First-principles data

* hafnium zirconium tin nitride (Hf2ZrSnN) [Cmcm, no. 63], (010) face: DFT-r2SCAN work function 4.56 eV